Calculated properties

compound  space group  case  theory  remark  result
gas-phase ion-pair formation e⁻ + AlMe2(SiMe3) → AlMe(SiMe3)⁺ + CH3⁻ + e⁻  -  -  PBE0-D3(BJ)//ωB97X-D3(BJ)  not checked against measurements  minimum energy thermochemically required for the reaction at 0 K 9.04 eV
hydroxylated m-ZrO2(-111) (4.5 bridging OH nm⁻²)  -  reaction O-Zr(NEtMe)3* + H2O → O-Zr(NEtMe)2(OH)* + HNEtMe (co-reactant's ligand exchange; following O-H* + Zr(NEtMe)4 → O-Zr(NEtMe)3* + HNEtMe; the grafted Zr is bonded to two O of the surface), 1.33 nm² cell  rev-vdW-DF2//r²SCAN+rVV10  not checked against measurements  E_ads before reaction (negative = bound) -1.05 eV; overall reaction energy, from separated reactants to separated products -0.70 eV; energy change from the separated reactants to the separated products, at the energetically preferred site found -0.88 eV; reaction energy to the adsorbed product state, referenced to the separated reactants, before desorption -0.79 eV; E_des (product) 0.09 eV
TaSi2  P6222  Ga_Si at the (0001) stacking fault, with a shift of 1/6[2-1-10]  r2SCAN  -  Bader charge on Ga at the site closest to the fault plane -0.14 e; nearest-neighbor distance of Ga on the site nearest the fault plane 2.59 angstrom; QTAIM charge of Ga at a site remote from the fault -0.16 e; nearest-neighbor distance of Ga far from the fault 2.569 angstrom; relaxation volume far from the fault 2.6 Å³
gas-phase dissociation ZnEt(OH)⁻ → Zn(OH)⁻ + C2H5  -  -  ωB97M-V//ωB97X-D3(BJ)  not checked against measurements; the ion is at best metastable  fragmentation energy at 0 K 1.19 eV